Simulation summary

With MACE-MPA-0 (machine-learned potential), we obtain for SnGe2C (space group R3m) (remark: without LO-TO splitting) a highest zone-center phonon of 536 cm-1.